Computed values

Crystal; Case; Method; Remark; s-projected atomic spin population (PAW sphere) [electrons]; p spin population ρp inside the atom's PAW sphere [electrons]
am-InGaZnO4; "O atom (neighbours Ga at 1.88 Å (which has 3 O), Ga at 1.90 Å (4 O), Ga at 1.98 Å (5 O), In at 2.63 Å (6 O); 3.23 Å from the defect) at an O vacancy (charge +1; the missing O was bonded to 1 Ga and 3 Zn; nearest metals Ga at 1.6 Å, Zn at 2.0 Å, Zn at 2.7 Å, Zn at 2.8 Å and Ga at 3.6 Å)"; r²SCAN; "a learned potential made the glass; this form is never the stable one in HSE06"; 0.003; 0.058